{"compound": "bare Co(0001) versus amorphous HfO2 with 6.7 OH per nm²", "system": "initial uptake of MoO2Cl2 with no inhibitor, precursor at 10 Pa", "method": "transition-state theory on optB88-vdW//r²SCAN+rVV10 (no better than guessing on published processes)", "remark": "r2SCAN+rVV10 missed its lab check on sticking probabilities; first steps on ideal surfaces, not a film's selectivity; one patch of a glass that a learned potential made; this approach missed its lab check on selectivity; uptake on Co(0001) may be too high", "log10 uptake rate on Co(0001) minus log10 uptake rate on HfO2 at 250 °C": 0.0, "log10 uptake rate on Co(0001) minus log10 uptake rate on HfO2 at 400 °C": 0.0}